KEuPSe4 (P21/m); r2SCAN+rVV10 shifted to the HSE06 gap; refractive index at long wavelengths 2.38; electronic permittivity 5.65; refractive index at 589 nm 2.12; birefringence at long wavelengths 0.209; birefringence at 589 nm 0.305; onset of direct absorption at 1 per μm 1.62 eV
La4Zn3O9 (Pnma); r2SCAN shifted to the HSE06 gap; refractive index at long wavelengths 2.04; electronic permittivity 4.17; refractive index at 589 nm 2.08; birefringence at long wavelengths 0.065; birefringence at 589 nm 0.069; Abbe number 36
tetragonal BaFeSi4O10 (P4/nmm); r2SCAN+U shifted to the HSE06 gap; refractive index at long wavelengths 1.62; electronic permittivity 2.62; refractive index at 589 nm 1.63; birefringence at long wavelengths 0.015; birefringence at 589 nm 0.017; Abbe number 54; vs experiment: BaFeSi4O10 (P4/ncc): refractive index = 1.621 (at 589 nm, middle principal value); BaFeSi4O10 (gillespite, P4/ncc): size of the birefringence = 0.002 (single crystal, at 589 nm)
orthorhombic Cs2Mg3GeAs4 (C222); r2SCAN+rVV10 shifted to the HSE06 gap; refractive index at long wavelengths 2.70; electronic permittivity 7.28; refractive index at 589 nm 2.96; birefringence at long wavelengths 0.144; birefringence at 589 nm 0.306; onset of direct absorption at 1 per μm 1.54 eV
trigonal K3H2I (P-3m1); r2SCAN+rVV10 shifted to the HSE06 gap; refractive index at long wavelengths 1.67; electronic permittivity 2.80; refractive index at 589 nm 1.72; birefringence at long wavelengths 0.024; birefringence at 589 nm 0.027; Abbe number 21
monoclinic La5Si2BO13 (Pm); r2SCAN shifted to the HSE06 gap; refractive index at long wavelengths 1.87; electronic permittivity 3.51; refractive index at 589 nm 1.90; birefringence at long wavelengths 0.009; birefringence at 589 nm 0.009; Abbe number 51
tetragonal HoPaN2Se (I4mm); r2SCAN shifted to the HSE06 gap; refractive index at long wavelengths 2.88; electronic permittivity 8.27; refractive index at 589 nm 3.17; birefringence at long wavelengths 0.279; birefringence at 589 nm 0.374; onset of direct absorption at 1 per μm 2.66 eV
trigonal RbMnPuO6 (P312); r2SCAN shifted to the HSE06 gap; refractive index at long wavelengths 2.15; electronic permittivity 4.62; refractive index at 589 nm 2.28; birefringence at long wavelengths 0.327; birefringence at 589 nm 0.406; onset of direct absorption at 1 per μm 2.68 eV
MnO2 (P42/m); r2SCAN+U shifted to the HSE06 gap; refractive index at long wavelengths 2.23; electronic permittivity 4.95; refractive index at 589 nm 2.36; birefringence at long wavelengths 0.176; birefringence at 589 nm 0.195; Abbe number 12; vs experiment: MnO2 (phase not stated): refractive index = 2.25 (at 589 nm)
tetragonal RaFeBr4 (I4122); r2SCAN+U+rVV10 shifted to the HSE06 gap; refractive index at long wavelengths 1.74; electronic permittivity 3.02; refractive index at 589 nm 1.77; birefringence at long wavelengths 0.040; birefringence at 589 nm 0.046; Abbe number 29
tetragonal Ba3Sc2O5Te (P4/mmm); r2SCAN shifted to the HSE06 gap; refractive index at long wavelengths 2.20; electronic permittivity 4.83; refractive index at 589 nm 2.29; birefringence at long wavelengths 0.049; birefringence at 589 nm 0.058; onset of direct absorption at 1 per μm 3.04 eV
rhombohedral CaTcF6 (R-3); r2SCAN shifted to the HSE06 gap; refractive index at long wavelengths 1.50; electronic permittivity 2.24; refractive index at 589 nm 1.51; birefringence at long wavelengths 0.008; birefringence at 589 nm 0.008; Abbe number 57
tetragonal Na2CaPuF8 (I-4m2); r2SCAN shifted to the HSE06 gap; refractive index at long wavelengths 1.50; electronic permittivity 2.25; refractive index at 589 nm 1.51; birefringence at long wavelengths 0.011; birefringence at 589 nm 0.012; Abbe number 67
rhombohedral Co3B7O13I (R3c); r2SCAN+U shifted to the HSE06 gap; refractive index at long wavelengths 1.86; electronic permittivity 3.45; refractive index at 589 nm 1.89; birefringence at long wavelengths 0.005; birefringence at 589 nm 0.005; Abbe number 37
Li2TlMnCl6 (P-1); r2SCAN+U+rVV10 shifted to the HSE06 gap; refractive index at long wavelengths 1.97; electronic permittivity 3.88; refractive index at 589 nm 2.10; birefringence at long wavelengths 0.288; birefringence at 589 nm 0.697; onset of direct absorption at 1 per μm 1.29 eV
orthorhombic Tl2Pa2Se5 (Cmce); r2SCAN+rVV10 shifted to the HSE06 gap; refractive index at long wavelengths 3.09; electronic permittivity 9.58; refractive index at 589 nm 3.11; birefringence at long wavelengths 0.384; birefringence at 589 nm 0.051; onset of direct absorption at 1 per μm 1.23 eV
SrGe2F6 (C2/c); r2SCAN shifted to the HSE06 gap; refractive index at long wavelengths 1.55; electronic permittivity 2.40; refractive index at 589 nm 1.57; birefringence at long wavelengths 0.070; birefringence at 589 nm 0.084; Abbe number 32
orthorhombic CsFeGaF6 (Imma); r2SCAN+U shifted to the HSE06 gap; refractive index at long wavelengths 1.50; electronic permittivity 2.24; refractive index at 589 nm 1.51; birefringence at long wavelengths 0.010; birefringence at 589 nm 0.010; Abbe number 73
monoclinic RbK3Na2Cl6 (C2/m); r2SCAN+rVV10 shifted to the HSE06 gap; refractive index at long wavelengths 1.56; electronic permittivity 2.44; refractive index at 589 nm 1.58; birefringence at long wavelengths 0.001; birefringence at 589 nm 0.001; Abbe number 50
trigonal KPbInBr6 (P-31c); r2SCAN+rVV10 shifted to the HSE06 gap; refractive index at long wavelengths 1.92; electronic permittivity 3.68; refractive index at 589 nm 1.98; birefringence at long wavelengths 0.047; birefringence at 589 nm 0.053; Abbe number 20
trigonal KSrCrF6 (P-31c); r2SCAN+U shifted to the HSE06 gap; refractive index at long wavelengths 1.42; electronic permittivity 2.03; refractive index at 589 nm 1.43; birefringence at long wavelengths 0.026; birefringence at 589 nm 0.027; Abbe number 81
NaBi(SO4)2 (P21/m); r2SCAN shifted to the HSE06 gap with spin–orbit coupling; refractive index at long wavelengths 1.78; electronic permittivity 3.16; refractive index at 589 nm 1.81; birefringence at long wavelengths 0.063; birefringence at 589 nm 0.065; Abbe number 33
monoclinic C7H3AgN2O6 (P21/c); r2SCAN+rVV10 shifted to the HSE06 gap; refractive index at long wavelengths 1.93; electronic permittivity 3.71; refractive index at 589 nm 2.02; birefringence at long wavelengths 0.324; birefringence at 589 nm 0.323; onset of direct absorption at 1 per μm 2.39 eV
K2Cu2NpS4 (C2/m); r2SCAN shifted to the HSE06 gap; refractive index at long wavelengths 2.44; electronic permittivity 5.96; refractive index at 589 nm 2.97; birefringence at long wavelengths 0.431; birefringence at 589 nm 1.110; onset of direct absorption at 1 per μm 1.70 eV
tetragonal TlIBr (I4/mmm); r2SCAN+rVV10 shifted to the HSE06 gap; refractive index at long wavelengths 2.39; electronic permittivity 5.72; refractive index at 589 nm 2.67; birefringence at long wavelengths 0.891; birefringence at 589 nm 1.333; onset of direct absorption at 1 per μm 2.67 eV
monoclinic C10H8MnO6 (C2/c); r2SCAN+rVV10 shifted to the HSE06 gap; refractive index at long wavelengths 1.74; electronic permittivity 3.01; refractive index at 589 nm 1.79; birefringence at long wavelengths 0.291; birefringence at 589 nm 0.346; Abbe number 14
CsSi3O6(OH) (P212121); r2SCAN shifted to the HSE06 gap; refractive index at long wavelengths 1.53; electronic permittivity 2.33; refractive index at 589 nm 1.54; birefringence at long wavelengths 0.022; birefringence at 589 nm 0.023; Abbe number 79
C14H14N4O2 (P-1); r2SCAN+rVV10 shifted to the HSE06 gap; refractive index at long wavelengths 1.77; electronic permittivity 3.12; refractive index at 589 nm 1.81; birefringence at long wavelengths 0.234; birefringence at 589 nm 0.258; Abbe number 26
orthorhombic Bi3BS6 (Cmc21); r2SCAN shifted to the HSE06 gap with spin–orbit coupling; refractive index at long wavelengths 3.57; electronic permittivity 12.7; refractive index at 589 nm 4.71; birefringence at long wavelengths 0.184; birefringence at 589 nm 0.398; onset of direct absorption at 1 per μm 1.56 eV
monoclinic BiRuTe (P21/c); r2SCAN shifted to the HSE06 gap; refractive index at long wavelengths 4.71; electronic permittivity 22.2; refractive index at 589 nm 5.11; birefringence at long wavelengths 0.330; birefringence at 589 nm 1.363; onset of direct absorption at 1 per μm 1.06 eV
monoclinic Bi4MgS7 (Cm); r2SCAN shifted to the HSE06 gap with spin–orbit coupling; refractive index at long wavelengths 3.51; electronic permittivity 12.3; refractive index at 589 nm 4.15; birefringence at long wavelengths 0.488; birefringence at 589 nm 0.404; onset of direct absorption at 1 per μm 1.05 eV
CsAg2AsO4 (I-42m); r2SCAN shifted to the HSE06 gap; refractive index at long wavelengths 1.89; electronic permittivity 3.58; refractive index at 589 nm 1.94; birefringence at long wavelengths 0.031; birefringence at 589 nm 0.035; onset of direct absorption at 1 per μm 3.21 eV